Ni2B (I4/mcm), under biaxial strain of +1% in the (001) plane | HSE03 (remark: without LO-TO splitting) | top zone-centre optical mode: 442 cm-1